First-principles data

1. cubic CuNY3 (Pm-3m): TM density of states within about 0.2 eV of the Fermi energy 1.342 states/eV per atom
2. ZnMnSn (P4/nmm), on the lattice of MgMnSn: TM density of states within about 0.2 eV of the Fermi energy 0.669 states/eV per atom, near-EF spin polarization -46.40 %, highest spin moment of any atom 3.677 μ_B
3. tetragonal BaMg (P4/mmm): AM05 density of states within about 0.2 eV of the Fermi energy 0.859 states/eV per atom, average electron speed at the Fermi level 4.954 10⁵ m/s
4. tetragonal B2BaCPt2 (I4/mmm): AM05 density of states within about 0.2 eV of the Fermi energy 0.163 states/eV per atom
5. cubic Hf2PtV (Fm-3m): DFT (PBEsol) density of states within about 0.2 eV of the Fermi energy 0.939 states/eV per atom, average electron speed at the Fermi level 2.707 10⁵ m/s, near-EF spin polarization -61.59 %, highest spin moment of any atom 1.019 μ_B, directionally averaged bare plasma frequency 3.950 eV, direction-averaged ρλ 10.80 10⁻¹⁶ Ω m²
6. TaPt (Pmma): TM density of states within about 0.2 eV of the Fermi energy 0.790 states/eV per atom, average electron speed at the Fermi level 3.966 10⁵ m/s
7. tetragonal BaGeIr (P4/nmm), under biaxial strain of -3% in the (001) plane: DFT (PBEsol) density of states within about 0.2 eV of the Fermi energy 0.752 states/eV per atom, E(ε) − E(0) 18.28 meV atom⁻¹, average in-plane stress (tensile positive) -3.550 GPa
8. rhombohedral GePb2Sn2 (R-3m): HISS density of states within about 0.2 eV of the Fermi energy 0.130 states/eV per atom
9. trigonal CGeSi4 (P3m1): rMGGAC density of states within about 0.2 eV of the Fermi energy 0.048 states/eV per atom
10. tetragonal ordered Nb2.5Ta0.5Ir (P-4m2): DFT (PBEsol) density of states within about 0.2 eV of the Fermi energy 0.648 states/eV per atom, polycrystalline shear modulus in the Voigt-Reuss-Hill approximation 112.4 GPa, Hill-averaged Young's modulus 292.1 GPa, elastic tensor component C11 462.4 GPa, elastic tensor component C12 134.8 GPa, elastic tensor component C13 131.1 GPa
11. cubic Ni2Sc (Fd-3m): DFT (PBEsol) density of states within about 0.2 eV of the Fermi energy 0.723 states/eV per atom, directionally averaged bare plasma frequency 3.294 eV, direction-averaged ρλ 14.60 10⁻¹⁶ Ω m²
12. orthorhombic AuLaSiZn2 (Imm2), at the lattice parameters of LaAuZn2Ge: HSE06 hybrid DFT density of states within about 0.2 eV of the Fermi energy 0.307 states/eV per atom
13. orthorhombic AlMo2Rh (Pmmm): HISS density of states within about 0.2 eV of the Fermi energy 0.416 states/eV per atom, average electron speed at the Fermi level 5.752 10⁵ m/s
14. B33 NiTi (Cmcm), under biaxial strain of -1% in the (001) plane: HSEsol density of states within about 0.2 eV of the Fermi energy 0.240 states/eV per atom, average electron speed at the Fermi level 4.070 10⁵ m/s, E(ε) − E(0) 1.700 meV atom⁻¹, average in-plane stress (tensile positive) -2.408 GPa
15. Cd3Sn (P4/mmm), on the lattice of In3Sn: HISS (remark: doubtful) density of states within about 0.2 eV of the Fermi energy 0.484 states/eV per atom, average electron speed at the Fermi level 10.85 10⁵ m/s
16. rhombohedral SiTa5 (R-3m): LDA+SOC density of states within about 0.2 eV of the Fermi energy 0.866 states/eV per atom
17. orthorhombic ordered Sr0.5Ca0.5Ag (Amm2): DFT-LDA density of states within about 0.2 eV of the Fermi energy 0.588 states/eV per atom, average electron speed at the Fermi level 5.379 10⁵ m/s
18. RuN2 (Pnnm), +3% uniaxial strain along [001]: r2SCAN meta-GGA (remark: doubtful: the average over energy may be far from the value at the Fermi level itself, and can even change the other way) density of states within about 0.2 eV of the Fermi energy 0.377 states/eV per atom
19. L12 InNi3: DFT-LDA density of states within about 0.2 eV of the Fermi energy 1.158 states/eV per atom, average electron speed at the Fermi level 2.143 10⁵ m/s, near-EF spin polarization -40.28 %, highest spin moment of any atom 0.223 μ_B
20. cubic BaSn2 (Fd-3m): LAK (remark: doubtful) density of states within about 0.2 eV of the Fermi energy 0.603 states/eV per atom
21. cubic GaNSc3 (Pm-3m): HSE06 hybrid DFT density of states within about 0.2 eV of the Fermi energy 0.360 states/eV per atom
22. rhombohedral Ge2La2Te (R-3m): DFT-LDA density of states within about 0.2 eV of the Fermi energy 0.369 states/eV per atom
23. tetragonal InZn2Zr (P4/mmm): LAK density of states within about 0.2 eV of the Fermi energy 0.335 states/eV per atom
24. orthorhombic Cu3Ni3Sn2 (Fmmm), under biaxial strain of -1.5% in the (100) plane: DFT (PBEsol) density of states within about 0.2 eV of the Fermi energy 0.541 states/eV per atom, E(ε) − E(0) 3.304 meV atom⁻¹, average in-plane stress (tensile positive) -2.732 GPa